Calculated properties

Calculations on Li2TaSe2 (P-4m2) with LDA yield a heat of formation of -0.48 eV/atom.
Calculations on Li₂Ag₄Se₃ (P-3m1) with r²SCAN+D3(BJ) (remark: doubtful: it includes the strain energy of another functional's geometry) yield a heat of formation of -0.34 eV/atom.